Calculated properties

We ran PBEsol on r²SCAN+rVV10 geometries on perovskite CaTiO3 with 6 Ca replaced by Sr and 6 Ti by Zr in a supercell of 8 formula units (single SQS, zero stress, space group P1, pseudocubic axes with a ≤ b ≤ c) (remark: not checked against measurements) and found that its ⟨Z*_aa⟩ of O is -2.85 e, its avg. O Born effective charge (BEC, bb component) is -2.84 e and its mean Born effective charge Z*_cc of O is -2.78 e.
We ran PBEsol on r²SCAN+rVV10 geometries on perovskite-type SrZrO3 co-doped on the Zr sublattice with 1 Ga and 1 Ta per 8 formula units (most stable configuration found, fully relaxed, P-1 symmetry, pseudocubic a ≤ b ≤ c) (remark: not checked against measurements) and found that its ⟨Z*_aa⟩ of O is -2.77 e, its avg. O Born effective charge (BEC, bb component) is -2.78 e and its mean Born effective charge Z*_cc of O is -2.76 e.
When perovskite-type SrZrO3 co-doped on the Zr sublattice with 1 In and 1 Nb per 8 formula units (most stable configuration found, fully relaxed, P-1 symmetry, pseudocubic a ≤ b ≤ c) is calculated with PBEsol on r²SCAN+rVV10 geometries (remark: not checked against measurements), the ⟨Z*_aa⟩ of O is -2.76 e, the avg. O Born effective charge (BEC, bb component) is -2.77 e and the mean Born effective charge Z*_cc of O is -2.78 e.
When the RP-type layered perovskite Sr4Ti3O10 ((001) film clamped to the lattice of LaNiO3, space group Cmce, the ideal Ruddlesden-Popper cell's axes a ≤ b) is calculated with PBEsol on r²SCAN+rVV10 geometries (remark: not checked against measurements; the Ruddlesden-Popper cell can't hold tilts that may lower it), the ⟨Z*_aa⟩ of O is -3.18 e, the avg. O Born effective charge (BEC, bb component) is -3.18 e and the mean Born effective charge Z*_cc of O is -2.83 e.